First-principles data

* isolated neutral S–Kr diatomic system, lowest potential curve found, separated-atom asymptote set to zero: scalar-relativistic ωB97M-V (remark: not checked against measurements) interaction energy (0.5 Å apart) 1157.4 eV, interaction energy (0.6 Å apart) 648.6 eV, interaction energy (0.7 Å apart) 396.4 eV, interaction energy (0.8 Å apart) 260.0 eV, interaction energy (0.9 Å apart) 174.8 eV, interaction energy (1 Å apart) 117.5 eV
* isolated neutral Ne–Ru diatomic system, lowest potential curve found, separated-atom asymptote set to zero: scalar-relativistic Hartree-Fock (remark: not checked against measurements) interaction energy (3 Å apart) 0.113 eV
* isolated neutral Cr–Tl diatomic system, lowest potential curve found, separated-atom asymptote set to zero: scalar-relativistic ωB97M-V (remark: not checked against measurements; lacks spin-orbit coupling, which matters here) interaction energy (1 Å apart) 181.5 eV, interaction energy (1.1 Å apart) 120.4 eV, interaction energy (1.2 Å apart) 81.58 eV, interaction energy (1.3 Å apart) 55.24 eV, interaction energy (1.4 Å apart) 37.40 eV, interaction energy (1.5 Å apart) 25.18 eV
* isolated neutral Be–Cu diatomic system, lowest potential curve found, separated-atom asymptote set to zero: scalar-relativistic LDA (remark: not checked against measurements) interaction energy (0.1 Å apart) 8263.4 eV, interaction energy (0.125 Å apart) 5760.9 eV, interaction energy (0.15 Å apart) 4196.9 eV, interaction energy (0.2 Å apart) 2399.8 eV, interaction energy (0.25 Å apart) 1470.2 eV, interaction energy (0.3 Å apart) 955.1 eV
* isolated neutral Na–Rh diatomic system, lowest potential curve found, separated-atom asymptote set to zero: scalar-relativistic CCSD(T) (remark: not checked against measurements) interaction energy (1.3 Å apart) 19.98 eV, interaction energy (1.4 Å apart) 12.59 eV, interaction energy (1.5 Å apart) 8.069 eV, interaction energy (1.6 Å apart) 5.349 eV, interaction energy (1.8 Å apart) 1.892 eV, interaction energy (2 Å apart) 0.190 eV
* an isolated pair of neutral He and Nb atoms, lowest electronic state found, relative to the separate atoms: scalar-relativistic MP2 (remark: not checked against measurements) interaction energy (0.7 Å apart) 74.09 eV, interaction energy (0.8 Å apart) 46.86 eV, interaction energy (0.9 Å apart) 30.46 eV, interaction energy (1 Å apart) 19.88 eV, interaction energy (1.1 Å apart) 12.77 eV, interaction energy (1.2 Å apart) 8.036 eV
* isolated neutral W–Au diatomic system, lowest potential curve found, separated-atom asymptote set to zero: scalar-relativistic PBE0 (remark: not checked against measurements; lacks spin-orbit coupling, which matters here) interaction energy (1.8 Å apart) 6.378 eV, interaction energy (2 Å apart) 0.815 eV, interaction energy (2.2 Å apart) -1.452 eV, interaction energy (2.4 Å apart) -2.205 eV
* isolated neutral Cd–I diatomic system, lowest potential curve found, separated-atom asymptote set to zero: scalar-relativistic PBE0 (remark: not checked against measurements) interaction energy (0.35 Å apart) 9349.6 eV, interaction energy (0.4 Å apart) 6513.9 eV, interaction energy (0.45 Å apart) 4730.8 eV, interaction energy (0.5 Å apart) 3513.8 eV, interaction energy (0.6 Å apart) 1993.0 eV, interaction energy (0.7 Å apart) 1162.7 eV
* isolated neutral O–Ne diatomic system, lowest potential curve found, separated-atom asymptote set to zero: scalar-relativistic ωB97M-V (remark: not checked against measurements) interaction energy (0.07 Å apart) 10410.6 eV, interaction energy (0.1 Å apart) 6188.1 eV, interaction energy (0.125 Å apart) 4337.1 eV, interaction energy (0.15 Å apart) 3188.5 eV, interaction energy (0.2 Å apart) 1920.9 eV, interaction energy (0.25 Å apart) 1262.7 eV
* isolated neutral H–Ar diatomic system, lowest potential curve found, separated-atom asymptote set to zero: scalar-relativistic MP2 (remark: not checked against measurements) interaction energy (0.6 Å apart) 39.98 eV, interaction energy (0.7 Å apart) 23.75 eV, interaction energy (0.8 Å apart) 14.75 eV, interaction energy (0.9 Å apart) 9.742 eV, interaction energy (1 Å apart) 6.899 eV, interaction energy (1.1 Å apart) 5.103 eV
* an isolated pair of neutral Be and N atoms, lowest electronic state found, relative to the separate atoms: scalar-relativistic PBE0 (remark: not checked against measurements) interaction energy (0.25 Å apart) 470.1 eV, interaction energy (0.3 Å apart) 311.6 eV, interaction energy (0.35 Å apart) 214.9 eV, interaction energy (0.4 Å apart) 153.7 eV, interaction energy (0.45 Å apart) 113.8 eV, interaction energy (0.5 Å apart) 86.87 eV
* isolated neutral Li–Tc diatomic system, lowest potential curve found, separated-atom asymptote set to zero: scalar-relativistic LDA (remark: not checked against measurements) interaction energy (0.8 Å apart) 60.95 eV, interaction energy (0.9 Å apart) 37.06 eV, interaction energy (1 Å apart) 22.26 eV, interaction energy (1.1 Å apart) 13.21 eV, interaction energy (1.2 Å apart) 7.783 eV, interaction energy (1.3 Å apart) 4.602 eV
* an isolated pair of neutral Ru and Bi atoms, lowest electronic state found, relative to the separate atoms: scalar-relativistic Hartree-Fock (remark: not checked against measurements; lacks spin-orbit coupling, which matters here) interaction energy (2 Å apart) 5.508 eV, interaction energy (2.2 Å apart) 2.134 eV, interaction energy (2.4 Å apart) 0.634 eV
* isolated neutral Nb–W diatomic system, lowest potential curve found, separated-atom asymptote set to zero: scalar-relativistic MP2 (remark: not checked against measurements; lacks spin-orbit coupling, which matters here; far from CCSD(T), as second order isn't enough) interaction energy (1.4 Å apart) 19.21 eV, interaction energy (1.5 Å apart) 6.741 eV, interaction energy (1.6 Å apart) -1.001 eV, interaction energy (1.8 Å apart) -7.891 eV
* isolated neutral Ne–Ne diatomic system, lowest potential curve found, separated-atom asymptote set to zero: scalar-relativistic r2SCAN (remark: this method missed its lab check on noble gases' repulsion below 80 eV) interaction energy (1.4 Å apart) 5.981 eV, interaction energy (1.5 Å apart) 3.752 eV, interaction energy (1.6 Å apart) 2.346 eV, interaction energy (1.8 Å apart) 0.902 eV, interaction energy (2 Å apart) 0.332 eV, interaction energy (2.2 Å apart) 0.111 eV
* isolated neutral Li–Xe diatomic system, lowest potential curve found, separated-atom asymptote set to zero: scalar-relativistic CCSD(T) (remark: not checked against measurements) interaction energy (1 Å apart) 46.63 eV, interaction energy (1.1 Å apart) 33.58 eV, interaction energy (1.2 Å apart) 24.38 eV, interaction energy (1.3 Å apart) 17.67 eV, interaction energy (1.4 Å apart) 12.73 eV, interaction energy (1.5 Å apart) 9.107 eV